Computed values

| formula | symmetry | system | functional | result |
|---|---|---|---|---|
| OV | #59 | (010) slab | the study of adsorption in HSE06+D4 (starting from r2SCAN's structures) | E<sub>ads</sub> of OH (HSE06+D4) -1.13 eV |
| Nb2Fe3Co | P63/mmc | - | PBEsol | mean atomic volume 12.4 A^3/atom |
| β-InSe | - | F interstitial | the study of a defect (r2SCAN+rVV10, against HSE06's band edges) | defect formation energy at mid-gap under the most favorable growth conditions 0.43 eV; interstitial formation energy at mid-gap (elemental reference) -3.16 eV |
| Sc3MgRu2 | P4/mmm | - | r2SCAN | Wulff shape elongation 1; degree of flatness of the equilibrium particle shape 1.803; area fraction of the dominant facet family in the Wulff shape 45 %; mean specific surface energy of the Wulff polyhedron 1.29 J m-2; E<sub>f</sub> of a 5 nm nanoparticle -0.278 eV atom⁻¹; sphericity Ψ of the equilibrium particle shape 0.86 |
| Ga<sub>3</sub>NdZn | #119 | (112) slab, slab: large | RPBE | ΔE_H (RPBE) -0.034 eV; CO adsorption energy using the revised PBE functional of Hammer, Hansen and Nørskov -0.52 eV; ΔE(*H) − ΔE(*CO) (GGA-RPBE) 0.48 eV |
| melilite-type Ge<sub>2</sub>O<sub>7</sub>Sr<sub>2</sub>Zn | - | - | r2SCAN+rVV10 | ΔH<sub>f</sub> -2.44 eV atom⁻¹ |
| gamma-O<sub>8</sub>P<sub>2</sub>Zn<sub>3</sub> | - | (13-1) slab | r2SCAN | E<sub>surf</sub> 0.72 J m-2 |
| GeTa2O6 | C2/c | - | HSE06 | calculated bandgap 3.42 eV |